formula, symmetry, case, theory, remark, result
HfO₂, Pca2₁, "oxygen divacancy (V_O–V_O), charge -1, spin 1/2, on the O site with 4 Hf at a mean 2.18 Å and the O site with 4 Hf at a mean 2.18 Å, about C1 symmetry, nucleus: Hf with 5 O at 2.04 to 2.26 Å, 3.26 Å from the atom with the most spin", PBEsol on HSE06 geometries, "hardly checked against measurements for such a metal; this charge is never the stable one; the electron may be partly the host's own; the orbital term is left out, and may be large; the isotropic part lacks core polarization", isotropic ¹⁷⁷Hf hyperfine coupling a 74.2 MHz; axial ¹⁷⁷Hf hyperfine coupling b (A∥ = a + 2b) 5.91 MHz
B + Y system (two neutral atoms in free space), -, "collision treated classically, repulsive wall only, lowest state found, as a function of relative translational energy", scalar-relativistic MP2, not checked against measurements, momentum-transfer cross section (at 100 eV) 2.42 Å²; momentum-transfer cross section (at 300 eV) 1.35 Å²; momentum-transfer cross section (at 1000 eV) 0.597 Å²; momentum-transfer cross section (at 3000 eV) 0.247 Å²
clean (100)-oriented TiN surface, -, "N atom (bonded to 2 C and Si, and to Ti of the surface) of intact adsorbed trimethyl(pyrrolidino)silane, adsorbed at a surface density of 0.86 × 10¹⁴ per cm²", r2SCAN ΔSCF on r2SCAN+rVV10 geometries, not checked against measurements, "initial-state part of the N 1s shift (relative to N bonded to 2 C and Si in gaseous SiMe3(NC4H8), after adding the adsorbate-free surface's work function) 1.55 eV"
amorphous In-Zn oxide (In:Zn = 1:3), -, "H atom (neighbours Zn at 1.63 Å (which has 3 O), Zn at 1.70 Å (3 O); nearest O at 2.42 and 2.44 Å) at interstitial H (charge 0; as H on metal; nearest metals Zn at 1.6 Å, Zn at 1.7 Å, Zn at 2.8 Å, In at 2.9 Å and Zn at 3.4 Å)", LAK on r2SCAN geometries, a learned potential made the glass; the structure isn't a minimum in HSE06; this form is never the stable one in HSE06, isotropic ¹H hyperfine coupling 295 MHz; principal ¹H hyperfine value (smallest in size) 294 MHz; principal ¹H hyperfine value (middle in size) 294 MHz; principal ¹H hyperfine value (largest in size) 297 MHz
gaseous Ru(CO)3(py), -, name: tricarbonyl(pyridine)ruthenium, ωB97M-V//ωB97X-D3(BJ), -, Ru 4d share of the orbital emptied by vertical ionization 75 %; C 2p share of the orbital emptied by vertical ionization 8 %; Ru 5s share of the orbital emptied by vertical ionization 7 %; O 2p share of the orbital emptied by vertical ionization 7 %; root-mean-square radius of the orbital emptied by vertical ionization 1.4 Å
reactant complex (RC) for the ligand-exchange reaction TaI₅ + AlH₃ → TaHI₄ + AlH₂I in the gas phase, -, 2S+1 = 1, PW6B95-D3(BJ)//ωB97X-D3(BJ), not checked against measurements, enthalpy at 298 K relative to the separated reactants -46.4 kJ/mol
sinoite (Si₂N₂O), -, "boron-hydrogen pair (B_Si–Hᵢ), charge -1, spin 1/2, about C1 symmetry, nucleus: N with 3 Si at 1.72 Å, 2.63 Å from the atom with the most spin", hybrid DFT (HSE06), this charge is never the stable one, isotropic ¹⁴N hyperfine coupling a 4.56 MHz; axial ¹⁴N hyperfine coupling b (A∥ = a + 2b) 1.57 MHz; quadrupole coupling eQVzz/h of ¹⁴N -2.27 MHz; field-gradient asymmetry η 0.07; net spin on the atom (in its Voronoi cell) 0.025 electrons; net s spin on the atom (in its PAW sphere) 0.002 electrons
MnP-type NiSi, Pnma, "interstitial B, in the lowest form on its migration path", RPBE, a rival form or path lies close; not checked against measurements, lowest principal value of the elastic dipole (positive if it expands the crystal) 3.3 eV; middle principal value of the elastic dipole (positive if it expands the crystal) 6.6 eV; highest principal value of the elastic dipole (positive if it expands the crystal) 8.2 eV
gas-phase dissociation Ir(dmae)2 → Ir(dmae) + dmae, -, dmae: 2-dimethylaminoethoxo, r2SCAN-D4//ωB97X-D3(BJ), not checked against measurements, bond dissociation energy at 0 K 5.58 eV
gas-phase reaction GaBr3 → GaBr2 + Br, -, -, r2SCAN-D4//PBE0-D3(BJ), not checked against measurements, bond dissociation enthalpy at 298 K 334.1 kJ/mol
acid hydrolysis of the Si-O bond in the silicon oxynitride cluster model Si(NHSiH₃)₂(OH)-OSiH₃ by aqueous H₃O⁺, -, "3 additional explicit water molecules, 1 M etchant, associative mechanism", ωB97M-V/SMD//B3LYP-D4, this method missed its lab check; the change with temperature is unreliable, "Gibbs energy barrier at 80 °C (largest rise from the reactants or any minimum reached first) 73.5 kJ/mol; log10 of the Eyring rate per bond in s⁻¹ (80 °C, 1 mol/L of etchant) 2.0; Gibbs energy barrier at 160 °C (largest rise from the reactants or any minimum reached first) 92.4 kJ/mol; log10 of the Eyring rate per bond in s⁻¹ (160 °C, 1 mol/L of etchant) 1.8"
amorphous InGaZnO4 with 6.9 OH per nm², -, "surface In atom (bonded to 4 O, and to I of the adsorbate; 0.7 Å below the adsorbate-free surface's top heavy atom) beside reacted SiH2I2 (split into SiH2 (on O), I (on Zn) and I (on In)), coverage 0.86 per nm²", HSE06 ΔSCF on r2SCAN+rVV10 geometries, "its lab check passed, but had no case like this; one small patch, and a learned potential made the glass; the surface is metastable, as it has a lower form; its calibration, in a metal, may not carry over; other products may be lower", "core-level In 3d5/2 binding energy (from the vacuum level of the adsorbate-free surface, calibrated to one measured line) 449.81 eV"